Calculated properties

crystal & symmetry & system & theory & remark & formation energy [eV] \\
\hline
orthorhombic Ba$_{4}$Ga$_{3}$Ge & No. 25 & neutral Ga vacancy ($\mathrm{V_{Ga}}$) (site 2 of 3), 32-atom cell, from the pure elements & SOGGA11 & doubtful: it includes the strain energy of another functional's geometry & 1.0 \\
tetragonal SrLa$_{4}$Te$_{5}$ & No. 139 & neutral Sr self-interstitial ($\mathrm{Sr_{i}}$), 30-atom cell, from the pure elements & r2SCAN meta-GGA & - & 4.2 \\
tetragonal Ti$_{2}$WNi & No. 123 & neutral antisite Ni on the Ti sublattice ($\mathrm{Ni_{Ti}}$), 32-atom cell, from the pure elements & PET-OMat-S (machine-learned potential) & - & 0.8 \\
hexagonal Na$_{2}$AuSn$_{3}$ & No. 194 & neutral Na vacancy ($\mathrm{V_{Na}}$) (16-fold site), 24-atom cell, from the pure elements & PET-OMAD-S (machine-learned potential) & - & 1.1 \\
tetragonal ScZrSi & No. 129 & neutral O interstitial ($\mathrm{O_{i}}$), 24-atom cell, from the pure elements & DFT (PBEsol) & - & -4.7 \\
triclinic In$_{5}$Ga$_{3}$Se$_{7}$S & No. 1 & neutral Se self-interstitial ($\mathrm{Se_{i}}$), 32-atom cell, from the pure elements & DFT-LDA & doubtful: it includes the strain energy of another functional's geometry & 1.7 \\
tetragonal Sr$_{3}$Ru$_{4}$Sn$_{4}$ & No. 121 & neutral Sr self-interstitial ($\mathrm{Sr_{i}}$), 33-atom cell, from the pure elements & GAM & doubtful: it includes the strain energy of another functional's geometry & 3.2 \\
rhombohedral Ga$_{3}$Al$_{4}$P$_{6}$Sb & No. 160 & neutral antisite Sb on the P sublattice ($\mathrm{Sb_{P}}$) (site 4 of 6), 42-atom cell, from the pure elements & r2SCAN meta-GGA & - & 0.9 \\
monoclinic SrAlSiN$_{3}$ & No. 4 & neutral antisite Al on the Sr sublattice ($\mathrm{Al_{Sr}}$), 48-atom cell, from the pure elements & GAM & doubtful: it includes the strain energy of another functional's geometry & 2.6 \\
tetragonal SrPd$_{2}$SnAs & No. 129 & neutral As vacancy ($\mathrm{V_{As}}$), 30-atom cell, from the pure elements & r2SCAN+rVV10 & - & 1.2 \\
tetragonal ScPd$_{5}$Te & No. 123 & neutral C interstitial ($\mathrm{C_{i}}$), 28-atom cell, from the pure elements & MACE-MPA-0 (machine-learned potential) & - & 2.2 \\
monoclinic Ta$_{2}$WGe$_{3}$Si$_{3}$ & No. 5 & neutral antisite Si on the Ge sublattice ($\mathrm{Si_{Ge}}$) (14-fold site), 27-atom cell, from the pure elements & r2SCAN+rVV10 & - & -0.5 \\